r2SCAN meta-GGA gives D022 NbAl3(101) surface (outermost layer half a plane of Al, subsurface Al and Nb) a vertical relaxation of surface aluminum (negative towards the centre of the slab) of -0.15 Å.
r2SCAN meta-GGA predicts that CrB-type LaGa(010) surface (Cmcm, orthorhombic) (outermost layer La, subsurface Ga) has a vertical relaxation of surface lanthanum (negative towards the centre of the slab) of -0.07 Å.
r2SCAN meta-GGA gives the (100) surface of AuSn (Pnma) (ending in Sn over Au) a vertical relaxation of surface tin (negative towards the centre of the slab) of -0.07 Å.
r2SCAN meta-GGA predicts that MgIn2N2(0001) surface (R-3m, rhombohedral) (outermost layer In, subsurface N) has a vertical relaxation of surface indium (negative towards the centre of the slab) of 0.02 Å.
r2SCAN meta-GGA predicts that the (20-1) surface of Ti3Se4 (C2/m) (ending in Se over Se and Ti) has a vertical relaxation of surface selenium (negative towards the centre of the slab) of 0.02 Å.
r2SCAN meta-GGA predicts that ZrFe4P2(100) surface (P42/mnm, tetragonal) (outermost layer P, subsurface Fe) has a vertical relaxation of surface phosphorus (negative towards the centre of the slab) of -0.09 Å.
r2SCAN+U predicts that Na2Mn3Cl8(0001) surface (R-3m, rhombohedral) (outermost layer Na, subsurface 4 Cl) has a vertical relaxation of surface sodium (negative towards the centre of the slab) of -0.65 Å.
r2SCAN+rVV10 predicts that LaIrSi-type BaPtAs(100) surface (outermost layer Pt, subsurface Ba) has a vertical relaxation of surface platinum (negative towards the centre of the slab) of -0.56 Å.
r2SCAN meta-GGA predicts that YPtAs(0001) surface (P63/mmc, hexagonal) (outermost layer half a plane of Y, subsurface Pt) has a vertical relaxation of surface yttrium (negative towards the centre of the slab) of -0.43 Å.
r2SCAN+rVV10 predicts that Ca5GeSe6(111) surface (C2/m, monoclinic) (outermost layer Ca2Se2, subsurface CaGeSe2) has a vertical relaxation of surface selenium (negative towards the centre of the slab) of 0.02 Å and a vertical relaxation of surface calcium (negative towards the centre of the slab) of -0.18 Å.
r2SCAN meta-GGA gives SrCoZn2Ga(110) surface (P4/mmm, tetragonal) (outermost layer half a plane of Zn, subsurface SrCoGa) a vertical relaxation of surface zinc (negative towards the centre of the slab) of -0.45 Å.
r2SCAN+U predicts that the (01-12) surface of CoPtF6 (R-3) (ending in F over 2 F) has a vertical relaxation of surface fluorine (negative towards the centre of the slab) of 0.02 Å.
r2SCAN meta-GGA gives BaSi(001) surface (Cmcm, orthorhombic) (outermost layer half a plane of BaSi, subsurface BaSi) a vertical relaxation of surface barium (negative towards the centre of the slab) of 0.06 Å and a vertical relaxation of surface silicon (negative towards the centre of the slab) of -0.28 Å.
r2SCAN meta-GGA predicts that NdAu2Ge2(101) surface (I4/mmm, tetragonal) (outermost layer half a plane of Nd, subsurface Au) has a vertical relaxation of surface neodymium (negative towards the centre of the slab) of -0.46 Å.
r2SCAN meta-GGA gives Ho(TeO3)Cl(010) surface (Pnma, orthorhombic) (outermost layer O, subsurface HoTeOCl) a vertical relaxation of surface oxygen (negative towards the centre of the slab) of 0.05 Å.
r2SCAN meta-GGA gives YScPd(001) surface (Pnma, orthorhombic) (outermost layer Y, subsurface Pd) a vertical relaxation of surface yttrium (negative towards the centre of the slab) of -0.04 Å.
r2SCAN meta-GGA gives Zr5Sn3P(10-10) surface (P63/mcm, hexagonal) (outermost layer Sn, subsurface Zr) a vertical relaxation of surface tin (negative towards the centre of the slab) of 0.05 Å.
r2SCAN+rVV10 predicts that the (001) surface of RbVP2S7 (C2) (ending in half a plane of Rb over S) has a vertical relaxation of surface rubidium (negative towards the centre of the slab) of -0.34 Å.
r2SCAN meta-GGA predicts that C15 CaPt2(100) surface (outermost layer half a plane of Pt, subsurface Ca) has a vertical relaxation of surface platinum (negative towards the centre of the slab) of -0.18 Å.
r2SCAN meta-GGA gives ScNiP(100) surface (Pnma, orthorhombic) (outermost layer Sc, subsurface Ni) a vertical relaxation of surface scandium (negative towards the centre of the slab) of -0.19 Å.
r2SCAN+rVV10 gives Bi3In3S8(01-12) surface (R-3m, rhombohedral) (outermost layer half a plane of Bi2S2, subsurface S) a vertical relaxation of surface sulfur (negative towards the centre of the slab) of -0.13 Å and a vertical relaxation of surface bismuth (negative towards the centre of the slab) of -0.49 Å.
r2SCAN meta-GGA gives the (100) surface of SrCu4S3 (Cmcm) (ending in SrCu4S3 over SrCu4S3) a vertical relaxation of surface strontium (negative towards the centre of the slab) of -0.02 Å.
r2SCAN meta-GGA gives SrAu4Cd2(101) surface (I4/mmm, tetragonal) (outermost layer 2 Au, subsurface Cd) a vertical relaxation of surface gold (negative towards the centre of the slab) of -0.15 Å.
r2SCAN meta-GGA gives Ba8SrMg2(010) surface (C2/m, monoclinic) (outermost layer Ba8SrMg2, subsurface Ba8SrMg2) a vertical relaxation of surface magnesium (negative towards the centre of the slab) of -0.27 Å and a vertical relaxation of surface strontium (negative towards the centre of the slab) of -0.48 Å.